Relaxed structures from a DFT study of the reaction O-AlMeCl* + H2O → O-AlCl(OH)* + CH4 (co-reactant's ligand exchange; following O-H* + AlMe2Cl → O-AlMeCl* + CH4; the grafted Al is bonded to one O and one OH of the surface) on amorphous HfO2 with 6.7 OH per nm²

They can include metastable forms, forms that only their symmetry keeps from distorting, and reference structures, such as a clean host or a free molecule. Many lattices were held, and may come from another functional. Learned potentials proposed many of the starting structures, and made any amorphous part.

A slab (1 Al, 1 C, 1 Cl, 18 H, 28 Hf and 64 O atoms), relaxed in r2SCAN+rVV10 with the first 49 atoms held:
113
Lattice="11.0452 0 0 -0.3012 10.8186 0 0 0 30" pbc="T T F"
H 3.936 6.808 6
O 4.146 7.474 6.655
H 0.503 1.544 7.021
H 2.618 3.776 7.006
O 1.034 0.885 7.479
O 1.971 3.436 7.627
H 6.892 8.544 7.691
O 1.544 9.102 7.87
O 9.528 8.735 8.066
Hf 3.057 7.979 8.209
H 4.377 10.627 8.22
O 2.018 6.307 8.3
O 4.565 9.685 8.312
O 6.901 8.256 8.61
Hf -0.088 9.996 8.558
O 10.165 4.413 8.75
Hf 2.333 1.742 8.914
O 4.261 1.958 8.916
Hf 1.026 4.792 8.981
H 6.879 6.044 8.958
O 9.872 0.572 9.287
O 6.962 5.309 9.578
O 7.57 2.533 9.751
Hf 8.725 8.243 9.782
O 1.72 0.124 9.932
Hf 5.617 9.168 10.042
O 1.548 3.061 10.13
Hf 8.717 4.309 10.109
O 3.958 7.954 10.117
Hf 5.618 2.347 10.356
O 9.403 6.454 10.39
O 10.53 9.066 10.431
O 5.564 0.263 10.567
Hf 8.797 1.012 10.78
O 7.66 9.826 10.836
O 0.983 5.385 10.872
O 5.046 4.194 10.951
O 6.887 7.56 10.973
O 9.74 2.813 11.216
Hf 6.206 5.764 11.69
O 1.466 8.172 11.661
Hf 0.732 10.249 11.7
Hf -0.152 6.857 11.828
Hf 0.517 3.438 11.92
O 7.726 4.499 11.956
O 4.279 2.08 12.061
O 6.846 1.814 12.203
Hf 3.387 7.977 12.179
O 5.192 9.052 12.168
O 9.97 0.171 12.246
O 0.99 1.486 12.343
O 4.185 6.122 12.342
O 2.785 10.176 12.543
Hf 5.182 0.302 12.639
O 10.281 5.04 12.581
Hf 4.035 3.977 12.815
O 9.399 8.107 12.823
Hf 7.378 8.706 12.764
O 2.071 3.957 13.143
O 6.798 6.866 13.449
O 6.711 10.462 13.536
Hf 7.469 3.136 13.576
O 5.808 4.329 13.6
O 0.441 9.909 13.722
O 0.404 6.858 13.906
Hf 10.778 1.063 13.974
O -0.068 3.162 14.207
O 3.014 8.121 14.247
O 8.854 1.752 14.257
O 4.436 0.094 14.513
Hf 10.273 5.151 14.565
Hf 2.241 10.083 14.746
O 8.307 4.702 14.841
H 5.698 5.081 14.848
Hf 10.169 8.604 14.755
O 7.883 8.705 14.942
O 6.512 1.898 15.007
O 3.883 2.851 14.984
O 3.216 5.245 15.027
O 1.545 1.237 15.06
Hf 1.875 3.329 15.12
Hf 7.902 0.188 15.231
Hf 7.509 6.624 15.334
O 9.603 10.503 15.345
Hf 1.935 6.803 15.374
O 9.527 6.825 15.627
O 0.768 5.03 15.821
O 5.811 5.524 15.774
O 0.979 8.635 15.845
Hf 4.848 1.397 15.984
H 8.659 2.5 16.53
O 6.406 0.007 16.721
O 3.071 10.769 16.666
Hf 4.202 4.81 16.851
O 8.552 1.655 16.992
O 2.453 3.559 17.186
O 2.882 6.502 17.214
H 5.808 10.033 17.206
O 7.276 7.075 17.422
H 2.51 10.777 17.448
O 5.087 2.896 17.458
H 7.771 1.763 17.552
H 1.748 4.063 17.613
H 8.096 7.47 17.744
H 3.167 7.133 17.892
H 5.358 2.987 18.376
O 5.078 5.504 18.437
Cl 4.831 8.647 18.681
Al 6.099 6.831 18.828
H 7.847 5.954 20.499
C 7.173 6.817 20.452
H 7.794 7.715 20.561
H 6.54 6.772 21.345

A slab (1 Al, 1 Cl, 14 H, 28 Hf and 64 O atoms), relaxed in r2SCAN+rVV10 with the first 49 atoms held:
108
Lattice="11.0452 0 0 -0.3012 10.8186 0 0 0 30" pbc="T T F"
H 3.936 6.808 6
O 4.147 7.473 6.655
H 0.503 1.544 7.021
H 2.618 3.776 7.005
O 1.034 0.885 7.479
O 1.971 3.436 7.627
H 6.892 8.544 7.691
O 1.544 9.102 7.87
O 9.528 8.735 8.066
Hf 3.057 7.979 8.209
H 4.377 10.627 8.22
O 2.018 6.307 8.3
O 4.565 9.685 8.312
O 6.901 8.257 8.61
Hf -0.088 9.996 8.559
O 10.165 4.413 8.75
Hf 2.333 1.742 8.914
O 4.261 1.958 8.916
Hf 1.026 4.792 8.981
H 6.879 6.044 8.958
O 9.872 0.572 9.287
O 6.962 5.309 9.578
O 7.571 2.533 9.751
Hf 8.725 8.243 9.782
O 1.72 0.124 9.932
Hf 5.617 9.168 10.042
O 1.548 3.061 10.13
Hf 8.717 4.309 10.109
O 3.958 7.954 10.117
Hf 5.618 2.347 10.356
O 9.403 6.454 10.389
O 10.53 9.066 10.431
O 5.564 0.263 10.567
Hf 8.797 1.012 10.78
O 7.66 9.826 10.836
O 0.983 5.385 10.872
O 5.046 4.194 10.951
O 6.887 7.56 10.973
O 9.74 2.813 11.216
Hf 6.206 5.764 11.69
O 1.466 8.172 11.661
Hf 0.733 10.249 11.7
Hf -0.152 6.857 11.828
Hf 0.517 3.438 11.92
O 7.726 4.499 11.956
O 4.279 2.079 12.061
O 6.846 1.814 12.203
Hf 3.387 7.977 12.179
O 5.192 9.052 12.168
O 9.958 0.176 12.262
O 0.987 1.484 12.344
O 4.184 6.123 12.344
O 2.787 10.188 12.549
Hf 5.159 0.301 12.635
O 10.285 5.041 12.582
Hf 7.385 8.691 12.746
Hf 4.04 3.973 12.819
O 9.405 8.106 12.82
O 2.075 3.968 13.143
O 6.788 6.865 13.442
O 6.715 10.457 13.484
Hf 7.476 3.141 13.584
O 5.81 4.324 13.607
O 0.442 9.918 13.727
O 0.404 6.862 13.906
Hf 10.781 1.07 13.988
O -0.06 3.165 14.197
O 3.012 8.124 14.244
O 8.857 1.754 14.301
O 4.47 0.068 14.531
Hf 10.274 5.154 14.567
O 8.3 4.74 14.799
Hf 10.173 8.614 14.76
Hf 2.25 10.092 14.757
H 5.686 5.095 14.866
O 7.88 8.715 14.911
O 6.525 1.881 14.988
O 3.879 2.822 14.953
O 1.545 1.237 15.068
Hf 1.885 3.335 15.119
O 3.224 5.244 15.051
Hf 7.876 0.161 15.154
Hf 7.513 6.626 15.324
Hf 1.935 6.806 15.372
O 9.588 10.514 15.375
O 9.531 6.839 15.624
O 0.774 5.033 15.818
O 5.806 5.545 15.784
O 0.984 8.644 15.844
Hf 4.87 1.417 15.989
O 6.518 0.095 16.746
O 3.087 10.799 16.673
Hf 4.202 4.847 16.888
O 2.471 3.56 17.182
O 2.867 6.534 17.223
H 5.98 10.147 17.302
O 5.088 2.945 17.433
O 7.305 7.092 17.404
H 2.824 0.021 17.451
H 1.755 4.032 17.628
H 8.145 7.393 17.775
H 3.13 7.172 17.902
H 5.679 3.026 18.187
O 5.081 5.585 18.447
Cl 4.873 8.717 18.67
Al 6.117 6.907 18.776
O 7.214 6.923 20.086
H 6.98 7.101 20.994

A slab (1 Al, 1 Cl, 14 H, 28 Hf and 64 O atoms), relaxed in r2SCAN+rVV10 with the first 49 atoms held:
108
Lattice="11.0452 0 0 -0.3012 10.8186 0 0 0 30" pbc="T T F"
H 3.936 6.808 6
O 4.146 7.474 6.655
H 0.503 1.544 7.021
H 2.618 3.776 7.006
O 1.034 0.885 7.479
O 1.971 3.436 7.627
H 6.892 8.544 7.691
O 1.544 9.102 7.87
O 9.528 8.735 8.066
Hf 3.057 7.979 8.209
H 4.377 10.627 8.22
O 2.018 6.307 8.3
O 4.565 9.685 8.312
O 6.901 8.256 8.61
Hf -0.088 9.996 8.558
O 10.165 4.413 8.75
Hf 2.333 1.742 8.914
O 4.261 1.958 8.916
Hf 1.026 4.792 8.981
H 6.879 6.044 8.958
O 9.872 0.572 9.287
O 6.962 5.309 9.578
O 7.57 2.533 9.751
Hf 8.725 8.243 9.782
O 1.72 0.124 9.932
Hf 5.617 9.168 10.042
O 1.548 3.061 10.13
Hf 8.717 4.309 10.109
O 3.958 7.954 10.117
Hf 5.618 2.347 10.356
O 9.403 6.454 10.39
O 10.53 9.066 10.431
O 5.564 0.263 10.567
Hf 8.797 1.012 10.78
O 7.66 9.826 10.836
O 0.983 5.385 10.872
O 5.046 4.194 10.951
O 6.887 7.56 10.973
O 9.74 2.813 11.216
Hf 6.206 5.764 11.69
O 1.466 8.172 11.661
Hf 0.732 10.249 11.7
Hf -0.152 6.857 11.828
Hf 0.517 3.438 11.92
O 7.726 4.499 11.956
O 4.279 2.08 12.061
O 6.846 1.814 12.203
Hf 3.387 7.977 12.179
O 5.192 9.052 12.168
O 9.962 0.179 12.261
O 0.998 1.487 12.348
O 4.18 6.126 12.345
Hf 5.167 0.305 12.64
O 10.279 5.043 12.573
O 2.784 10.18 12.564
Hf 7.384 8.694 12.749
Hf 4.037 3.966 12.813
O 9.405 8.11 12.787
O 2.069 4.014 13.157
O 6.769 6.876 13.462
O 6.702 10.458 13.493
Hf 7.484 3.146 13.58
O 5.808 4.307 13.582
O 0.438 9.921 13.727
O 0.385 6.874 13.904
Hf 10.774 1.068 13.988
O -0.072 3.158 14.175
O 8.848 1.743 14.301
O 3.043 8.125 14.282
O 4.469 0.069 14.541
Hf 10.23 5.157 14.554
Hf 10.139 8.618 14.738
O 8.279 4.732 14.787
Hf 2.243 10.094 14.759
O 3.854 2.827 14.903
O 7.944 8.758 14.869
O 6.503 1.898 14.973
H 5.802 4.821 14.961
O 1.538 1.239 15.083
Hf 1.866 3.325 15.106
O 3.257 5.306 15.114
Hf 7.883 0.159 15.162
Hf 7.429 6.659 15.371
Hf 1.88 6.812 15.371
O 9.602 10.534 15.393
O 9.481 6.842 15.582
H 4.918 7.989 15.736
O 0.75 5.019 15.791
O 0.977 8.649 15.843
O 5.92 5.24 15.884
Hf 4.857 1.45 15.972
O 5.719 7.866 16.264
O 3.101 10.788 16.686
O 6.548 0.201 16.778
Hf 4.17 4.883 16.908
O 2.465 3.541 17.168
O 2.666 6.491 17.27
H 2.803 0.082 17.431
H 6.099 10.307 17.423
O 5.026 2.968 17.478
H 1.744 4.015 17.601
O 7.551 6.88 17.553
H 5.86 3.056 17.953
H 8.376 6.94 18.033
Al 5.878 7.325 17.968
H 2.757 7.007 18.074
O 4.957 5.94 18.354
Cl 5.751 9 19.284

A slab (1 Al, 1 Cl, 14 H, 28 Hf and 64 O atoms), relaxed in r2SCAN+rVV10 with the first 49 atoms held:
108
Lattice="11.0452 0 0 -0.3012 10.8186 0 0 0 30" pbc="T T F"
H 3.936 6.808 6
O 4.147 7.473 6.655
H 0.503 1.544 7.021
H 2.618 3.776 7.005
O 1.034 0.885 7.479
O 1.971 3.436 7.627
H 6.892 8.544 7.691
O 1.544 9.102 7.87
O 9.528 8.735 8.066
Hf 3.057 7.979 8.209
H 4.377 10.627 8.22
O 2.018 6.307 8.3
O 4.565 9.685 8.312
O 6.901 8.257 8.61
Hf -0.088 9.996 8.559
O 10.165 4.413 8.75
Hf 2.333 1.742 8.914
O 4.261 1.958 8.916
Hf 1.026 4.792 8.981
H 6.879 6.044 8.958
O 9.872 0.572 9.287
O 6.962 5.309 9.578
O 7.571 2.533 9.751
Hf 8.725 8.243 9.782
O 1.72 0.124 9.932
Hf 5.617 9.168 10.042
O 1.548 3.061 10.13
Hf 8.717 4.309 10.109
O 3.958 7.954 10.117
Hf 5.618 2.347 10.356
O 9.403 6.454 10.389
O 10.53 9.066 10.431
O 5.564 0.263 10.567
Hf 8.797 1.012 10.78
O 7.66 9.826 10.836
O 0.983 5.385 10.872
O 5.046 4.194 10.951
O 6.887 7.56 10.973
O 9.74 2.813 11.216
Hf 6.206 5.764 11.69
O 1.466 8.172 11.661
Hf 0.733 10.249 11.7
Hf -0.152 6.857 11.828
Hf 0.517 3.438 11.92
O 7.726 4.499 11.956
O 4.279 2.079 12.061
O 6.846 1.814 12.203
Hf 3.387 7.977 12.179
O 5.192 9.052 12.168
O 9.962 0.179 12.261
O 0.998 1.487 12.348
O 4.18 6.126 12.345
Hf 5.167 0.304 12.639
O 10.279 5.042 12.573
O 2.785 10.18 12.562
Hf 7.384 8.694 12.749
Hf 4.037 3.965 12.812
O 9.405 8.11 12.787
O 2.069 4.012 13.157
O 6.768 6.876 13.463
O 6.701 10.458 13.494
Hf 7.484 3.145 13.58
O 5.808 4.306 13.582
O 0.438 9.921 13.728
O 0.385 6.874 13.903
Hf 10.775 1.068 13.988
O -0.072 3.159 14.176
O 8.848 1.743 14.302
O 3.043 8.125 14.283
O 4.467 0.071 14.54
Hf 10.23 5.157 14.555
Hf 10.138 8.618 14.738
O 8.279 4.731 14.788
Hf 2.242 10.094 14.76
O 3.855 2.829 14.908
O 7.944 8.757 14.87
O 6.504 1.898 14.974
H 5.803 4.82 14.959
O 1.538 1.24 15.083
Hf 1.865 3.326 15.107
O 3.255 5.305 15.113
Hf 7.883 0.159 15.162
Hf 7.428 6.659 15.372
Hf 1.88 6.812 15.371
O 9.602 10.535 15.393
O 9.48 6.842 15.582
H 4.915 7.978 15.733
O 0.749 5.019 15.793
O 0.976 8.649 15.844
O 5.92 5.238 15.883
Hf 4.858 1.449 15.973
O 5.716 7.864 16.264
O 3.099 10.789 16.686
O 6.549 0.2 16.779
Hf 4.171 4.879 16.906
O 2.464 3.541 17.169
O 2.671 6.494 17.267
H 2.802 0.082 17.432
H 6.098 10.304 17.422
O 5.028 2.965 17.48
H 1.743 4.015 17.604
O 7.549 6.885 17.552
H 5.858 3.051 17.962
H 8.371 6.927 18.039
Al 5.874 7.321 17.967
H 2.759 7.008 18.073
O 4.959 5.932 18.354
Cl 5.731 8.996 19.284
